Calculated properties

amorphous phase of As2Se3, one HF molecule, at one cell's lowest site, centred 2.72 Å from the nearest atom of the undisturbed glass, closest contact H to Se 2.17 Å, at rest by r2SCAN+rVV10 (remark: a learned potential made the glass) => highest harmonic eigenfrequency of the guest with the glass immobilised 3240 cm^-1, 2nd highest harmonic frequency from the guest-only partial Hessian 660 cm^-1, 3rd highest harmonic normal-mode frequency of the gas species with the glass network fixed 620 cm^-1, 4th highest harmonic eigenfrequency of the guest with the glass immobilised 180 cm^-1, 5th highest harmonic eigenfrequency of the guest with the glass immobilised 110 cm^-1, 6th highest harmonic eigenfrequency of the guest with the glass immobilised 70 cm^-1
interstitial H near the HfSiO4/Si(001) interface, 6.8 Å into the amorphous HfSiO4 from interface 1, the upper (001) face of Si against HfSiO4, bonded to 1 O at charge +1, bonded to 1 Hf at charge -1, Fermi level at the VBM of Si, against H2 molecules by HISS (remark: one site in one model; not checked against measurements) => formation energy of the +1 charge state -0.47 eV, formation energy of the -1 charge state 1.69 eV
a Ge dangling bond (backed by two Ge and one Si) near the interface of SiO2 on relaxed Si0.25Ge0.75(001), 0.5 Å into the Si0.25Ge0.75 from interface 2, total charge 0, reaction: Ge• + HCl → Ge-Cl + H by HISS (remark: one path at one site in one model; the released atom ends up bonded, not free; an end point may not be fully relaxed; more than one step, with one saddle converged; not checked against measurements) => energy at the top of the minimum-energy path relative to the unreacted neutral dangling bond and isolated HCl 1.21 eV
monoclinic zirconium dioxide in P21/c, monoclinic, N-Ta pair (N_O–Ta_Zr), in its lowest form at each charge by HSE06 (remark: the pair may not be bound; the supercell may bias an open shell's anisotropy; not checked against measurements) => shift of the defect formation energy on -1.5% hydrostatic volume change, q = +3, Fermi level pinned at the valence band maximum 0 meV, shift of the defect formation energy on +1.5% hydrostatic volume change, q = +3, Fermi level pinned at the valence band maximum -26 meV, formation energy at -2% (001) biaxial strain relative to the unstrained crystal, charge state +3, Fermi level at the valence band maximum -327 meV, formation energy at +2% (001) biaxial strain relative to the unstrained crystal, charge state +3, Fermi level at the valence band maximum 59 meV, change in defect formation energy at -1% strain under uniaxial stress along [100], charge state +3, Fermi level at the VBM -44 meV, change in defect formation energy at +1% strain under uniaxial stress along [100], charge state +3, Fermi level at the VBM 43 meV